Calculated properties

* ScP5 (space group #11): DFT-r2SCAN calculated density 2.96 g/cm³, cohesive energy Ec 4.03 eV per atom
* Y5Co2Te2 (space group #63): DFT-r2SCAN calculated density 5.98 g/cm³, formation energy ΔEcp relative to the most competing phases -8 meV/atom, cohesive energy Ec 4.62 eV per atom, Fermi-level density of states 0.66 per eV per atom
* BeIn2Te4 (space group #82): r²SCAN+rVV10 calculated density 5.62 g/cm³, formation energy ΔEcp relative to the most competing phases -4 meV/atom, cohesive energy Ec 3.18 eV per atom
* HfTeSe (space group #156): r²SCAN+D4 calculated density 7.44 g/cm³, formation energy ΔEcp relative to the most competing phases 8 meV/atom
* monoclinic cobalt metavanadate: r²SCAN+U calculated density 4.24 g/cm³, formation energy ΔEcp relative to the most competing phases -5 meV/atom
* ZrNb2C3 (space group #71): DFT-r2SCAN calculated density 7.35 g/cm³, formation energy ΔEcp relative to the most competing phases 17 meV/atom, cohesive energy Ec 7.65 eV per atom, Fermi-level density of states 0.30 per eV per atom
* Ca6TaO8 (space group #225): DFT-r2SCAN calculated density 4.28 g/cm³, formation energy ΔEcp relative to the most competing phases 77 meV/atom, cohesive energy Ec 6.03 eV per atom, Fermi-level density of states 0.31 per eV per atom
* La36CrMo5O72 (space group #2): DFT-r2SCAN calculated density 6.11 g/cm³, formation energy ΔEcp relative to the most competing phases 29 meV/atom, cohesive energy Ec 6.72 eV per atom
* WCr (space group #65): DFT-r2SCAN calculated density 13.69 g/cm³, formation energy ΔEcp relative to the most competing phases 170 meV/atom, cohesive energy Ec 5.56 eV per atom, Fermi-level density of states 0.23 per eV per atom
* RhH (space group Fm-3m), no spin: DFT-r2SCAN calculated density 10.72 g/cm³, cohesive energy Ec 3.82 eV per atom, Fermi-level density of states 1.228 per eV per atom
* CoV2Se4 (space group #12): DFT-PBEsol calculated density 7.07 g/cm³, Fermi-level density of states 0.69 per eV per atom
* LaAu5Zn (space group Pnma): DFT-r2SCAN calculated density 14.35 g/cm³, formation energy ΔEcp relative to the most competing phases 5 meV/atom, cohesive energy Ec 3.73 eV per atom, Fermi-level density of states 0.34 per eV per atom
* YIrGa (space group Pnma): DFT-r2SCAN calculated density 10.25 g/cm³, formation energy ΔEcp relative to the most competing phases -26 meV/atom, cohesive energy Ec 5.64 eV per atom, Fermi-level density of states 0.55 per eV per atom
* W2CuAl5 (space group P-4m2): r²SCAN+rVV10 calculated density 8.21 g/cm³, formation energy ΔEcp relative to the most competing phases 0 meV/atom, cohesive energy Ec 5.14 eV per atom, Fermi-level density of states 0.09 per eV per atom
* Ag3TeS (space group #14): r²SCAN+rVV10 calculated density 7.57 g/cm³, formation energy ΔEcp relative to the most competing phases 87 meV/atom, cohesive energy Ec 3.02 eV per atom, Fermi-level density of states 0.55 per eV per atom
* ScCrTeO6 (space group P321): DFT-r2SCAN calculated density 5.32 g/cm³, formation energy ΔEcp relative to the most competing phases 8 meV/atom, cohesive energy Ec 5.26 eV per atom
* Sc3Te2Se2 (space group #12): DFT-r2SCAN calculated density 5.11 g/cm³, formation energy ΔEcp relative to the most competing phases 19 meV/atom, cohesive energy Ec 4.79 eV per atom, Fermi-level density of states 0.33 per eV per atom
* Bi7V8ReO32 (space group #1): DFT-r2SCAN calculated density 6.65 g/cm³, formation energy ΔEcp relative to the most competing phases 67 meV/atom, cohesive energy Ec 5.22 eV per atom
* tetradymite-type Bi2TeSe2: r²SCAN+D4 calculated density 7.48 g/cm³, formation energy ΔEcp relative to the most competing phases 41 meV/atom [observed: density 7.94 g/cm³ (tetradymite structure, from X-ray cell)]
* NiIr3Ge4 (space group #6): DFT-r2SCAN calculated density 12.72 g/cm³, formation energy ΔEcp relative to the most competing phases -1 meV/atom, cohesive energy Ec 5.53 eV per atom, Fermi-level density of states 0.31 per eV per atom
* Ba8Pt8CrTe7O48 (space group #149), no spin: r²SCANh calculated density 6.63 g/cm³
* wurtzite boron phosphide: r²SCAN+rVV10 calculated density 2.98 g/cm³, formation energy ΔEcp relative to the most competing phases 14 meV/atom, cohesive energy Ec 5.41 eV per atom [observed: BP (F-43m): cohesive energy 5.04 eV per atom (heats of formation); BP (sphalerite, F-43m): density 2.9 g/cm³ (low-temperature form)]
* Ag2ZrTe3 (space group C2/m): DFT-r2SCAN calculated density 6.66 g/cm³, formation energy ΔEcp relative to the most competing phases 0 meV/atom, cohesive energy Ec 3.62 eV per atom
* ordered MgIn0.25Al0.75CrS4 (space group #10): DFT-HSE06 calculated density 3.13 g/cm³, formation energy ΔEcp relative to the most competing phases 11 meV/atom